Simulation summary

AgZnInTe3 [Cm]
functional: r2SCAN meta-GGA
cell length a: 14.90 Å
b-axis length: 4.477 Å
c-axis lattice parameter: 6.401 Å
theoretical density: 5.779 g/cc
average nearest-neighbour interatomic distance: 2.688 Å
β (conventional cell): 115.4 deg

C6H8N2O2 [P2_1/c]
functional: HSE06+D3(BJ)
computed minimum direct band gap: 3.372 eV
directional harmonic mean hole mass ⟨1/mh*⟩⁻¹: 2.979 m₀

LiNaAl2Se4 [I-42m], on the lattice of LiAgAl2Se4
functional: DFT (PBEsol)
remark: doubtful
directional harmonic mean hole mass ⟨1/mh*⟩⁻¹: 1.252 m₀

Ag4In4S6TeSe [P1], fixed Ag4Tl4S6TeSe cell
functional: SCAN0
computed energy band gap: 2.1 eV

LiSmPd2P2 [P-3m1], fixed LiSmCu2P2 cell
functional: BEEF-vdW
net magnetization: 0.9 Bohr magnetons per atom

Sn6Ge5Si5 [P3m1], -1% biaxial strain in the (0001) plane
functional: r2SCAN meta-GGA
volume per atom: 26 Å³ per atom

ZrPb [Cmcm]
functional: r2SCAN meta-GGA
formation energy: -0.2 eV/atom

cubic pyrochlore Ca2Ta2O7, +1.6% [111] uniaxial strain
functional: LAK
computed energy band gap: 2.9 eV

C2H6Cl2SO [P21], at 2 GPa
functional: rVV10
volume per atom: 11 Å³ per atom

Sc2TaCo [Imm2]
functional: r2SCAN+rVV10
volume per atom: 18 Å³ per atom

Pb2Cr3As2O2 [I-4m2], -3% biaxial strain in (001), no Poisson relaxation
functional: HSE06 hybrid DFT
computed energy band gap: 0.0 eV

CoCuAl [I4mm], external pressure of 8 GPa
functional: r2SCAN meta-GGA
volume per atom: 11 Å³ per atom

K2NiF4-type Rb2ZnF4 [I4/mmm]
functional: DFT (PBEsol)
directional harmonic mean hole mass ⟨1/mh*⟩⁻¹: 1.247 m₀

Cs2GeCl5Br [I4mm], +3% uniaxial deformation along [001], cell otherwise fixed
functional: DFT (PBEsol)
electron band mass: 0.58 m₀

Ca5Au4Mg [P4/mmm], -2.4% uniaxial strain along [001]
functional: SOGGA
volume per atom: 24 Å³ per atom

Cd3Mg3S2Se4 [P3m1]
functional: DFT (PBEsol)
volume per atom: 26 Å³ per atom